Formula & Case & Functional & Remark & Result \\
\hline
wz-ZnO alloyed with S at an anion fraction of 4.17% & stress-free, Zn48O46S2 cell & LDA & the same calculation in r2SCAN+rVV10 missed its lab check & optical permittivity perpendicular to c 5.12; optical permittivity along c 5.23 \\
antipolar orthorhombic (Pbca) ZrO2 with Cr on 6.25% of the cation sites and compensating vacancies on 1.56% of the O sites & stress-free, one quasi-random Zr30Cr2O63 cell & PBEsol & not checked against measurements & energy relative to the polar Pca21 phase -2.2 meV per formula unit \\